Calculated properties

bare Mo(110) slab, surface Mo atom (bonded to 10 Mo, and to 2 F of the adsorbate; 0.1 Å above the adsorbate-free surface's top heavy atom) beside reacted F2 (split into 2 × F (on Mo)), coverage 0.89 per nm² / RPBE ΔSCF on r²SCAN+rVV10 geometries (remark: its lab check passed, but had no case like this; other products may be lower) / core-level Mo 3d5/2 binding energy (from the Fermi level, calibrated to one measured line): 228.00 eV / core-level Mo 3d5/2 binding-energy shift (relative to the substrate's own line): 0.10 eV